Simulation summary

[HISS] intermetallic Co3CuNi4 (Cm, #8): DOS within ~0.2 eV of EF = 0.225 states/eV per atom, spin polarization near the Fermi level = -15.85 %, maximum site-projected spin moment = 2.219 μ_B
[hybrid DFT (HSE06)] intermetallic Rh7Tl (Fm-3m, #225) (remark: doubtful: the k-mesh, or the interpolation on it, may be too coarse): DOS within ~0.2 eV of EF = 0.807 states/eV per atom
[hybrid DFT (HSE06)] Ta4Ga3Al (Pmm2): DOS within ~0.2 eV of EF = 0.195 states/eV per atom, Voigt–Reuss–Hill shear modulus = 75.13 GPa, isotropic Young's modulus in the Voigt–Reuss–Hill (VRH) scheme = 197.8 GPa, VRH Poisson's ratio = 0.317, vL (polycrystal) = 4.783 km s⁻¹, S-wave velocity of the polycrystalline material = 2.477 km s⁻¹
[DFT (LDA)] B2 RhAl (Pm-3m): DOS within ~0.2 eV of EF = 0.308 states/eV per atom, mean Fermi speed = 5.265 10⁵ m/s
[DFT (r2SCAN)] intermetallic IrRu5 (Cmmm, #65), at 6 GPa: DOS within ~0.2 eV of EF = 0.939 states/eV per atom
[DFT (PBEsol)] intermetallic SrEuGa8 (C2/m, #12): DOS within ~0.2 eV of EF = 0.352 states/eV per atom, spin polarization near the Fermi level = 40.18 %, maximum site-projected spin moment = 6.557 μ_B
[DFT (PBEsol)] hafnium zirconium platinum antimonide Hf3Zr3PtSb2 (P-62m, #189), +1% biaxial strain in the (0001) plane: DOS within ~0.2 eV of EF = 0.560 states/eV per atom, elastic strain energy = 3.071 meV per atom, half-trace of the in-plane stress tensor (compression negative) = 2.369 GPa
[DFT (PBEsol)] lanthanum ruthenium lead silicide La2Ru2PbSi (P4mm, #99): DOS within ~0.2 eV of EF = 0.846 states/eV per atom